Relaxed structures from a DFT study of CH2OH adsorbed on Ir(211) precovered with 1.6 hfac per nm²

They can include metastable forms and reference structures, such as a clean host or a free molecule. Learned potentials proposed many of the starting structures, and made any amorphous part.

A slab (C16F18H6Ir120O7), relaxed in rev-vdW-DF2 with the first 60 atoms held:
167
Lattice="13.643 0 0 -2.7286 13.3674 0 0 0 27.5" pbc="T T F"
Ir 6.822 0 6
Ir -0.273 1.337 6
Ir 6.276 2.674 6
Ir -0.819 4.01 6
Ir 5.73 5.347 6
Ir -1.364 6.684 6
Ir 5.184 8.02 6
Ir -1.91 9.357 6
Ir 4.639 10.694 6
Ir -2.456 12.031 6
Ir 2.183 0.446 6.788
Ir 8.732 1.782 6.788
Ir 1.637 3.119 6.788
Ir 8.186 4.456 6.788
Ir 1.091 5.792 6.788
Ir 7.64 7.129 6.788
Ir 0.546 8.466 6.788
Ir 7.094 9.803 6.788
Ir 0 11.139 6.788
Ir 6.549 12.476 6.788
Ir 11.187 0.891 7.575
Ir 4.093 2.228 7.575
Ir 10.642 3.565 7.575
Ir 3.547 4.901 7.575
Ir 10.096 6.238 7.575
Ir 3.002 7.575 7.575
Ir 9.55 8.912 7.575
Ir 2.456 10.248 7.575
Ir 9.004 11.585 7.575
Ir 1.91 12.922 7.575
Ir 0 0 8.363
Ir 6.549 1.337 8.363
Ir -0.546 2.674 8.363
Ir 6.003 4.01 8.363
Ir -1.091 5.347 8.363
Ir 5.457 6.684 8.363
Ir -1.637 8.02 8.363
Ir 4.912 9.357 8.363
Ir -2.183 10.694 8.363
Ir 4.366 12.031 8.363
Ir 9.004 0.446 9.151
Ir 1.91 1.782 9.151
Ir 8.459 3.119 9.151
Ir 1.364 4.456 9.151
Ir 7.913 5.792 9.151
Ir 0.819 7.129 9.151
Ir 7.367 8.466 9.151
Ir 0.273 9.803 9.151
Ir 6.822 11.139 9.151
Ir -0.273 12.476 9.151
Ir 4.366 0.891 9.938
Ir 10.914 2.228 9.938
Ir 3.82 3.565 9.938
Ir 10.369 4.901 9.938
Ir 3.274 6.238 9.938
Ir 9.823 7.575 9.938
Ir 2.729 8.912 9.938
Ir 9.277 10.248 9.938
Ir 2.183 11.585 9.938
Ir 8.732 12.922 9.938
Ir 13.342 1.331 10.716
Ir 6.25 2.663 10.717
Ir 12.8 4.005 10.715
Ir 5.705 5.342 10.713
Ir 12.247 6.684 10.715
Ir 5.153 8.013 10.709
Ir 11.707 9.356 10.719
Ir 4.608 10.691 10.717
Ir 11.156 12.024 10.719
Ir 4.062 13.361 10.725
Ir 1.618 3.112 11.448
Ir 2.156 0.44 11.454
Ir 8.705 1.775 11.453
Ir 8.162 4.449 11.451
Ir 1.062 5.787 11.452
Ir 7.612 7.117 11.457
Ir 0.509 8.467 11.485
Ir 7.055 9.8 11.462
Ir -0.026 11.127 11.485
Ir 6.523 12.472 11.455
Ir 11.193 0.887 12.302
Ir 4.1 2.226 12.302
Ir 10.646 3.566 12.269
Ir 3.558 4.903 12.264
Ir 10.127 6.218 12.302
Ir 3.02 7.571 12.313
Ir 9.554 8.926 12.265
Ir 2.449 10.254 12.283
Ir 9.003 11.593 12.342
Ir 1.913 12.93 12.334
Ir 13.633 0.009 13.127
Ir 6.562 1.344 13.145
Ir -0.535 2.684 13.121
Ir 6.016 4.02 13.106
Ir -1.078 5.363 13.118
Ir 5.476 6.686 13.109
Ir 11.998 8.014 13.109
Ir 4.92 9.353 13.115
Ir -2.175 10.701 13.119
Ir 4.369 12.022 13.125
Ir 8.953 0.42 13.762
Ir 1.856 1.766 13.763
Ir 8.413 3.122 13.759
Ir 1.326 4.454 13.755
Ir 7.935 5.792 13.781
Ir 0.849 7.114 13.784
Ir 7.332 8.461 13.771
Ir 0.247 9.793 13.838
Ir 6.79 11.136 13.778
Ir -0.328 12.509 13.766
Ir 2.683 8.889 14.548
Ir 9.215 10.226 14.534
Ir 4.289 0.9 14.555
Ir 10.838 2.222 14.557
Ir 3.768 3.561 14.554
Ir 10.287 4.878 14.574
Ir 3.199 6.197 14.564
Ir 9.693 7.592 14.565
Ir 2.111 11.588 14.598
Ir 8.651 12.912 14.56
O -0.284 9.8 15.95
C 11.312 3.104 16.411
O 10.908 4.399 16.434
C 4.324 4.475 16.376
O 3.93 5.77 16.388
C 9.981 8.253 16.5
O 2.882 9.401 16.466
C 2.745 10.742 16.468
O 4.078 1.144 16.611
C 10.268 2.047 16.599
C 3.278 3.428 16.607
F -0.078 3.862 16.621
F 6.577 5.242 16.616
O 9.547 9.668 16.629
C 1.417 11.393 16.615
O 8.363 13.13 16.603
H 11.055 8.262 16.729
C 0.192 10.637 16.749
F 5.1 11.003 16.74
F 6.243 3.086 16.799
F 13.213 1.717 16.88
H 9.308 2.482 16.903
H 2.339 3.874 16.958
C 5.7 4.307 17.03
C 12.68 2.944 17.075
H 8.69 9.708 17.098
F 3.864 12.766 17.131
C 10.5 0.725 17.159
C 3.551 2.13 17.193
H 9.418 7.641 17.22
C 3.905 11.417 17.215
H 1.444 12.31 17.212
F -1.675 11.815 17.59
C -0.716 10.935 17.966
F 12.569 3.131 18.414
F 5.579 4.439 18.378
F -1.318 9.814 18.405
F 3.857 11.092 18.531
C 9.951 0.419 18.568
F 1.934 1.126 18.605
C 3.084 1.842 18.631
F 8.764 1.033 18.765
F 7.054 12.467 18.759
F -0.025 11.472 18.989
F 4.009 1.125 19.297
F 2.85 2.981 19.31
F 10.818 0.875 19.503

A slab (C16F18H6Ir120O7), relaxed in rev-vdW-DF2 with the first 60 atoms held:
167
Lattice="13.643 0 0 -2.7286 13.3674 0 0 0 27.5" pbc="T T F"
Ir 6.822 0 6
Ir -0.273 1.337 6
Ir 6.276 2.674 6
Ir -0.819 4.01 6
Ir 5.73 5.347 6
Ir -1.364 6.684 6
Ir 5.184 8.02 6
Ir -1.91 9.357 6
Ir 4.639 10.694 6
Ir -2.456 12.031 6
Ir 2.183 0.446 6.788
Ir 8.732 1.782 6.788
Ir 1.637 3.119 6.788
Ir 8.186 4.456 6.788
Ir 1.091 5.792 6.788
Ir 7.64 7.129 6.788
Ir 0.546 8.466 6.788
Ir 7.094 9.803 6.788
Ir 0 11.139 6.788
Ir 6.549 12.476 6.788
Ir 11.187 0.891 7.575
Ir 4.093 2.228 7.575
Ir 10.642 3.565 7.575
Ir 3.547 4.901 7.575
Ir 10.096 6.238 7.575
Ir 3.002 7.575 7.575
Ir 9.55 8.912 7.575
Ir 2.456 10.248 7.575
Ir 9.004 11.585 7.575
Ir 1.91 12.922 7.575
Ir 0 0 8.363
Ir 6.549 1.337 8.363
Ir -0.546 2.674 8.363
Ir 6.003 4.01 8.363
Ir -1.091 5.347 8.363
Ir 5.457 6.684 8.363
Ir -1.637 8.02 8.363
Ir 4.912 9.357 8.363
Ir -2.183 10.694 8.363
Ir 4.366 12.031 8.363
Ir 9.004 0.446 9.151
Ir 1.91 1.782 9.151
Ir 8.459 3.119 9.151
Ir 1.364 4.456 9.151
Ir 7.913 5.792 9.151
Ir 0.819 7.129 9.151
Ir 7.367 8.466 9.151
Ir 0.273 9.803 9.151
Ir 6.822 11.139 9.151
Ir -0.273 12.476 9.151
Ir 4.366 0.891 9.938
Ir 10.914 2.228 9.938
Ir 3.82 3.565 9.938
Ir 10.369 4.901 9.938
Ir 3.274 6.238 9.938
Ir 9.823 7.575 9.938
Ir 2.729 8.912 9.938
Ir 9.277 10.248 9.938
Ir 2.183 11.585 9.938
Ir 8.732 12.922 9.938
Ir 13.342 1.331 10.716
Ir 6.25 2.663 10.717
Ir 12.8 4.005 10.715
Ir 5.705 5.342 10.713
Ir 12.247 6.684 10.715
Ir 5.153 8.013 10.709
Ir 11.707 9.356 10.719
Ir 4.608 10.691 10.716
Ir 11.157 12.024 10.719
Ir 4.062 13.362 10.725
Ir 1.618 3.112 11.448
Ir 2.156 0.441 11.454
Ir 8.705 1.775 11.453
Ir 8.163 4.449 11.451
Ir 1.062 5.787 11.452
Ir 7.612 7.117 11.457
Ir 0.508 8.467 11.485
Ir 7.055 9.8 11.462
Ir -0.026 11.127 11.485
Ir 6.523 12.472 11.455
Ir 11.193 0.887 12.302
Ir 4.1 2.226 12.302
Ir 10.646 3.567 12.269
Ir 3.558 4.903 12.264
Ir 10.127 6.218 12.302
Ir 3.02 7.571 12.313
Ir 9.554 8.926 12.265
Ir 2.449 10.255 12.283
Ir 9.003 11.593 12.342
Ir 1.913 12.93 12.334
Ir 13.633 0.009 13.127
Ir 6.563 1.344 13.145
Ir -0.535 2.684 13.121
Ir 6.016 4.02 13.106
Ir -1.078 5.363 13.118
Ir 5.475 6.686 13.108
Ir 11.998 8.014 13.11
Ir 4.92 9.353 13.115
Ir -2.174 10.7 13.119
Ir 4.369 12.022 13.125
Ir 8.953 0.42 13.762
Ir 1.856 1.766 13.763
Ir 8.413 3.122 13.758
Ir 1.327 4.454 13.755
Ir 7.936 5.793 13.781
Ir 0.849 7.114 13.784
Ir 7.332 8.461 13.77
Ir 0.247 9.793 13.838
Ir 6.79 11.136 13.778
Ir -0.328 12.509 13.766
Ir 2.683 8.889 14.548
Ir 9.214 10.226 14.533
Ir 4.289 0.9 14.555
Ir 10.837 2.222 14.556
Ir 3.768 3.561 14.555
Ir 10.288 4.878 14.574
Ir 3.199 6.197 14.564
Ir 9.693 7.593 14.566
Ir 2.112 11.588 14.597
Ir 8.65 12.912 14.56
O -0.286 9.806 15.951
C 11.313 3.104 16.41
O 10.911 4.399 16.433
C 4.326 4.477 16.376
O 3.929 5.771 16.389
C 9.97 8.252 16.503
O 2.878 9.399 16.466
C 2.744 10.741 16.468
O 4.086 1.144 16.612
C 10.269 2.048 16.599
C 3.285 3.428 16.61
F -0.074 3.856 16.617
F 6.58 5.248 16.602
O 9.531 9.666 16.63
C 1.419 11.396 16.616
O 8.36 13.129 16.603
H 11.043 8.265 16.737
C 0.187 10.651 16.744
F 5.1 10.996 16.74
F 6.247 3.093 16.8
F 13.21 1.712 16.877
H 9.309 2.484 16.904
H 2.345 3.87 16.964
C 5.705 4.314 17.026
C 12.682 2.941 17.073
H 8.669 9.703 17.091
F 3.868 12.764 17.125
C 10.499 0.725 17.159
C 3.564 2.13 17.196
H 9.405 7.638 17.22
C 3.905 11.415 17.213
H 1.45 12.313 17.211
F -1.658 11.891 17.538
C -0.736 10.983 17.941
F 12.573 3.129 18.412
F 5.591 4.455 18.373
F -1.383 9.886 18.374
F 3.856 11.094 18.531
C 9.944 0.422 18.566
F 1.899 1.234 18.621
C 3.107 1.85 18.639
F 8.732 0.995 18.735
F 7.093 12.468 18.778
F -0.051 11.507 18.975
F 3.979 1.045 19.273
F 2.981 2.99 19.344
F 10.778 0.926 19.506

A slab (C16F18H6Ir120O7), relaxed in rev-vdW-DF2 with the first 60 atoms held:
167
Lattice="13.643 0 0 -2.7286 13.3674 0 0 0 27.5" pbc="T T F"
Ir 6.822 0 6
Ir -0.273 1.337 6
Ir 6.276 2.674 6
Ir -0.819 4.01 6
Ir 5.73 5.347 6
Ir -1.364 6.684 6
Ir 5.184 8.02 6
Ir -1.91 9.357 6
Ir 4.639 10.694 6
Ir -2.456 12.031 6
Ir 2.183 0.446 6.788
Ir 8.732 1.782 6.788
Ir 1.637 3.119 6.788
Ir 8.186 4.456 6.788
Ir 1.091 5.792 6.788
Ir 7.64 7.129 6.788
Ir 0.546 8.466 6.788
Ir 7.094 9.803 6.788
Ir 0 11.139 6.788
Ir 6.549 12.476 6.788
Ir 11.187 0.891 7.575
Ir 4.093 2.228 7.575
Ir 10.642 3.565 7.575
Ir 3.547 4.901 7.575
Ir 10.096 6.238 7.575
Ir 3.002 7.575 7.575
Ir 9.55 8.912 7.575
Ir 2.456 10.248 7.575
Ir 9.004 11.585 7.575
Ir 1.91 12.922 7.575
Ir 0 0 8.363
Ir 6.549 1.337 8.363
Ir -0.546 2.674 8.363
Ir 6.003 4.01 8.363
Ir -1.091 5.347 8.363
Ir 5.457 6.684 8.363
Ir -1.637 8.02 8.363
Ir 4.912 9.357 8.363
Ir -2.183 10.694 8.363
Ir 4.366 12.031 8.363
Ir 9.004 0.446 9.151
Ir 1.91 1.782 9.151
Ir 8.459 3.119 9.151
Ir 1.364 4.456 9.151
Ir 7.913 5.792 9.151
Ir 0.819 7.129 9.151
Ir 7.367 8.466 9.151
Ir 0.273 9.803 9.151
Ir 6.822 11.139 9.151
Ir -0.273 12.476 9.151
Ir 4.366 0.891 9.938
Ir 10.914 2.228 9.938
Ir 3.82 3.565 9.938
Ir 10.369 4.901 9.938
Ir 3.274 6.238 9.938
Ir 9.823 7.575 9.938
Ir 2.729 8.912 9.938
Ir 9.277 10.248 9.938
Ir 2.183 11.585 9.938
Ir 8.732 12.922 9.938
Ir 13.342 1.331 10.716
Ir 6.25 2.663 10.717
Ir 12.8 4.005 10.715
Ir 5.705 5.342 10.713
Ir 12.247 6.684 10.715
Ir 5.153 8.013 10.709
Ir 11.707 9.356 10.719
Ir 4.608 10.691 10.717
Ir 11.157 12.024 10.719
Ir 4.062 13.362 10.725
Ir 1.618 3.112 11.448
Ir 2.156 0.441 11.454
Ir 8.705 1.775 11.453
Ir 8.163 4.449 11.451
Ir 1.062 5.787 11.452
Ir 7.612 7.117 11.457
Ir 0.508 8.467 11.485
Ir 7.055 9.8 11.462
Ir -0.026 11.127 11.486
Ir 6.522 12.472 11.455
Ir 11.193 0.887 12.301
Ir 4.1 2.227 12.302
Ir 10.646 3.567 12.269
Ir 3.558 4.903 12.264
Ir 10.127 6.218 12.302
Ir 3.02 7.571 12.313
Ir 9.554 8.926 12.265
Ir 2.449 10.255 12.283
Ir 9.003 11.593 12.342
Ir 1.912 12.931 12.333
Ir 13.634 0.009 13.127
Ir 6.562 1.344 13.145
Ir -0.535 2.684 13.121
Ir 6.016 4.02 13.106
Ir -1.078 5.363 13.118
Ir 5.475 6.686 13.108
Ir 11.998 8.014 13.11
Ir 4.92 9.353 13.115
Ir -2.174 10.7 13.12
Ir 4.369 12.022 13.125
Ir 8.953 0.42 13.762
Ir 1.856 1.766 13.763
Ir 8.413 3.122 13.758
Ir 1.326 4.454 13.755
Ir 7.935 5.793 13.781
Ir 0.849 7.114 13.785
Ir 7.332 8.461 13.77
Ir 0.247 9.793 13.838
Ir 6.79 11.136 13.778
Ir -0.328 12.51 13.766
Ir 2.683 8.89 14.549
Ir 9.214 10.226 14.534
Ir 4.289 0.9 14.555
Ir 10.838 2.221 14.556
Ir 3.769 3.561 14.555
Ir 10.288 4.878 14.575
Ir 3.199 6.198 14.564
Ir 9.693 7.593 14.566
Ir 2.111 11.588 14.597
Ir 8.651 12.912 14.559
O -0.286 9.807 15.952
C 11.313 3.102 16.41
O 10.911 4.397 16.434
C 4.328 4.477 16.375
O 3.932 5.771 16.388
C 9.971 8.252 16.503
O 2.878 9.4 16.466
C 2.745 10.742 16.467
O 4.085 1.145 16.612
C 10.268 2.046 16.598
C 3.285 3.429 16.609
F -0.074 3.855 16.62
F 6.581 5.247 16.605
O 9.541 9.669 16.628
C 1.42 11.397 16.615
O 8.36 13.127 16.602
H 11.044 8.259 16.74
C 0.19 10.65 16.746
F 5.101 10.996 16.737
F 6.249 3.091 16.795
F 13.21 1.71 16.879
H 9.309 2.482 16.904
H 2.346 3.873 16.964
C 5.707 4.312 17.025
C 12.681 2.939 17.074
H 8.685 9.713 17.099
F 3.871 12.765 17.121
C 10.498 0.723 17.158
C 3.562 2.131 17.196
H 9.402 7.642 17.219
C 3.907 11.416 17.211
H 1.45 12.316 17.21
F -1.661 11.874 17.554
C -0.729 10.974 17.949
F 12.571 3.127 18.413
F 5.592 4.448 18.373
F -1.364 9.87 18.385
F 3.858 11.096 18.529
C 9.946 0.418 18.565
F 1.912 1.204 18.62
C 3.104 1.85 18.638
F 8.744 1.009 18.747
F 7.074 12.465 18.767
F -0.042 11.502 18.98
F 3.993 1.071 19.282
F 2.946 2.992 19.334
F 10.794 0.9 19.504

A slab (C16F18H6Ir120O7), relaxed in rev-vdW-DF2 with the first 60 atoms held:
167
Lattice="13.643 0 0 -2.7286 13.3674 0 0 0 27.5" pbc="T T F"
Ir 6.822 0 6
Ir -0.273 1.337 6
Ir 6.276 2.674 6
Ir -0.819 4.01 6
Ir 5.73 5.347 6
Ir -1.364 6.684 6
Ir 5.184 8.02 6
Ir -1.91 9.357 6
Ir 4.639 10.694 6
Ir -2.456 12.031 6
Ir 2.183 0.446 6.788
Ir 8.732 1.782 6.788
Ir 1.637 3.119 6.788
Ir 8.186 4.456 6.788
Ir 1.091 5.792 6.788
Ir 7.64 7.129 6.788
Ir 0.546 8.466 6.788
Ir 7.094 9.803 6.788
Ir 0 11.139 6.788
Ir 6.549 12.476 6.788
Ir 11.187 0.891 7.575
Ir 4.093 2.228 7.575
Ir 10.642 3.565 7.575
Ir 3.547 4.901 7.575
Ir 10.096 6.238 7.575
Ir 3.002 7.575 7.575
Ir 9.55 8.912 7.575
Ir 2.456 10.248 7.575
Ir 9.004 11.585 7.575
Ir 1.91 12.922 7.575
Ir 0 0 8.363
Ir 6.549 1.337 8.363
Ir -0.546 2.674 8.363
Ir 6.003 4.01 8.363
Ir -1.091 5.347 8.363
Ir 5.457 6.684 8.363
Ir -1.637 8.02 8.363
Ir 4.912 9.357 8.363
Ir -2.183 10.694 8.363
Ir 4.366 12.031 8.363
Ir 9.004 0.446 9.151
Ir 1.91 1.782 9.151
Ir 8.459 3.119 9.151
Ir 1.364 4.456 9.151
Ir 7.913 5.792 9.151
Ir 0.819 7.129 9.151
Ir 7.367 8.466 9.151
Ir 0.273 9.803 9.151
Ir 6.822 11.139 9.151
Ir -0.273 12.476 9.151
Ir 4.366 0.891 9.938
Ir 10.914 2.228 9.938
Ir 3.82 3.565 9.938
Ir 10.369 4.901 9.938
Ir 3.274 6.238 9.938
Ir 9.823 7.575 9.938
Ir 2.729 8.912 9.938
Ir 9.277 10.248 9.938
Ir 2.183 11.585 9.938
Ir 8.732 12.922 9.938
Ir 13.345 1.336 10.719
Ir 6.248 2.669 10.71
Ir 12.79 4.004 10.722
Ir 5.696 5.343 10.72
Ir 12.25 6.676 10.72
Ir 5.161 8.012 10.715
Ir 11.708 9.348 10.713
Ir 4.612 10.686 10.712
Ir 11.15 12.024 10.713
Ir 4.06 13.36 10.713
Ir 7.077 9.799 11.446
Ir 2.152 0.435 11.457
Ir 8.709 1.783 11.458
Ir 1.608 3.118 11.455
Ir 8.151 4.452 11.454
Ir 1.058 5.787 11.46
Ir 7.616 7.121 11.456
Ir 0.528 8.457 11.454
Ir -0.036 11.131 11.456
Ir 6.52 12.468 11.458
Ir 11.198 0.903 12.282
Ir 4.1 2.228 12.256
Ir 10.634 3.571 12.341
Ir 3.545 4.934 12.306
Ir 10.101 6.234 12.306
Ir 3.01 7.579 12.3
Ir 9.555 8.911 12.266
Ir 2.462 10.248 12.264
Ir 9.019 11.593 12.334
Ir 1.923 12.918 12.324
Ir 6.56 1.335 13.118
Ir -0.544 2.672 13.129
Ir 5.98 4.006 13.12
Ir 12.551 5.343 13.129
Ir 5.474 6.697 13.145
Ir -1.618 8.027 13.121
Ir 4.919 9.364 13.104
Ir -2.176 10.704 13.115
Ir 4.38 12.025 13.112
Ir -2.723 13.362 13.093
Ir 8.964 0.432 13.736
Ir 1.874 1.776 13.766
Ir 8.398 3.133 13.773
Ir 1.345 4.446 13.789
Ir 7.862 5.763 13.769
Ir 0.775 7.1 13.766
Ir 7.321 8.472 13.758
Ir 0.234 9.804 13.759
Ir 6.846 11.133 13.771
Ir -0.256 12.474 13.786
Ir 4.297 0.887 14.538
Ir 3.716 3.504 14.544
Ir 10.784 2.219 14.613
Ir 10.297 4.894 14.56
Ir 3.214 6.221 14.553
Ir 9.757 7.567 14.557
Ir 2.666 8.899 14.553
Ir 9.196 10.204 14.567
Ir 2.105 11.552 14.576
Ir 8.676 12.899 14.624
O 13.004 0.236 16.053
C 4.569 3.121 16.388
C 10.271 8.488 16.39
C 3.203 9.79 16.384
O 9.841 9.772 16.417
O 2.796 11.083 16.407
O 7.656 13.241 16.359
C 10.299 1.215 16.479
O 4.906 1.686 16.479
C 12.768 1.321 16.631
H 5.877 1.571 16.559
C 11.513 2.033 16.63
H 5.479 3.711 16.569
O 10.162 5.169 16.62
O 2.99 6.453 16.601
C 9.254 7.412 16.607
C 2.161 8.735 16.608
F -1.156 9.34 16.615
F 5.447 10.575 16.619
F 7.945 0.947 16.801
F -1.395 7.172 16.795
F 5.132 8.416 16.803
H 8.296 7.827 16.951
C 11.653 8.364 17.037
H 1.219 9.177 16.95
C 4.581 9.634 17.036
F 1.45 1.339 17.219
H 11.458 2.968 17.194
H 3.801 3.307 17.154
C 9.574 6.123 17.193
C 2.417 7.421 17.17
C 9.054 1.581 17.293
F 8.78 2.9 17.304
F 0.378 3.244 17.276
C 0.268 1.911 17.488
F 11.543 8.489 18.384
F 4.458 9.763 18.384
F 7.778 5.376 18.533
F 1.064 6.02 18.535
F 9.199 1.18 18.574
C 9.06 5.829 18.614
C 1.899 7.081 18.581
F -0.012 1.72 18.799
F 1.235 8.116 19.133
F 9.8 4.897 19.23
F 2.936 6.762 19.386
F 9.05 6.944 19.37
